Simulation summary

At the HSE06 level, a free-standing 2D crystal of SeTeW shows a calculated electronic band gap of 1.82 eV.
At the PBE level, ordered PbS0.2Se0.8 (Immm) (remark: doubtful) shows a hole conductivity effective mass (directional harmonic mean) of 0.136 m_0.
According to PBE, rhombohedral BiAlO3 (R3c) (at 10 GPa) has a volume per atom of 10.7 Å3/atom.
According to LDA, a free-standing 2D crystal of Sb2Se3 has a CBM depth below vacuum of 4.94 eV.
At the LDA level, Co9S8 (Fm-3m) (-1.5% biaxial strain in the (110) plane) shows a calculated electronic band gap of 0.00 eV. In the lab, unstrained Co9S8 (Fm-3m) shows a band gap of 0 eV (metallic, no gap).
At the PBEsol level, AsGa3N2 (P3m1) shows a volume per atom of 14.6 Å3/atom.
According to PBE+D3(BJ), a free-standing 2D crystal of ClCuTe2 has an IP of 4.99 eV.
According to PBEsol, N5Sc4Y (R-3m) has a bulk modulus K of 201 GPa.
At the SevenNet-l3i5 (machine-learned potential) level, AlN6Sc5 (C2/m) (+1% biaxial strain in the (001) plane) shows a volume per atom of 11.2 Å3/atom.
At the MACE-MPA-0 (machine-learned potential) level, CuAu-ordered GaP0.5As0.5 (remark: without LO-TO splitting) shows a highest-frequency Γ mode without LO–TO splitting of 328 cm-1.
According to MACE-MPA-0 (machine-learned potential), CoAgAl2 (P4/mmm) has a Hill-averaged shear modulus G_H of 52.48 GPa, a polycrystalline Young's modulus (Hill) of 140.0 GPa, a C11 of 216.8 GPa, a C12 of 96.42 GPa, a C13 of 122.7 GPa and a C33 of 155.1 GPa.
At the HSE06@PBE level, ordered Si2.5Ge0.5N4 (Pm) (-1.5% biaxial strain in the (001) plane) shows a calculated electronic band gap of 5.60 eV.